A neutral titanium-on-palladium antisite (Ti(Pd)) (site 3 of 5) in ordered Zr0.5Ti0.5Pd7 (#123) (32 atoms per supercell, pure elements as reference) was studied in r2SCAN, where its formation energy equals -2.28 eV.
Within HSE06, a neutral barium vacancy (V(Ba)) (11-fold site) in Ba6RhSb2 (#157) (27 atoms per supercell, pure elements as reference) (remark: doubtful: it includes the strain energy of another functional's geometry) is found to have a formation energy of -0.15 eV.
Within HSE06, a neutral arsenic-on-molybdenum antisite (As(Mo)) (site 1 of 2) in K2Mo3As3 (#187) (32 atoms per supercell, pure elements as reference) (remark: doubtful: it includes the strain energy of another functional's geometry) is found to have a formation energy of 1.27 eV.
Within PBEsol, a neutral gallium vacancy (V(Ga)) (site 6 of 6) in Ga6AlAsSb6 (#160) (42 atoms per supercell, pure elements as reference) is found to have a formation energy of 2.19 eV.
A neutral tin interstitial (Sn(i)) in ordered HfSnS2.5Te1.5 (#8) (36 atoms per supercell, pure elements as reference) was studied in TM (remark: doubtful: it includes the strain energy of another functional's geometry), where its formation energy equals -0.40 eV.
Within HSE06, a neutral Rh vacancy in Sc2Rh6B (Fm-3m) (36-atom cell, from the pure elements) (remark: doubtful: it includes the strain energy of another functional's geometry) is found to have a formation energy of 2.58 eV.
Within vdW-DF3-opt2, a neutral Ga-on-In antisite (next to 4 As) in In3GaAs3Sb (Amm2) (32-atom cell, from the pure elements) (remark: doubtful: it includes the strain energy of another functional's geometry) is found to have a formation energy of -0.04 eV.
Within r²SCAN+D3(BJ), a neutral indium vacancy (V(In)) in AuAgIn (#107) (27 atoms per supercell, pure elements as reference) is found to have a formation energy of 0.81 eV.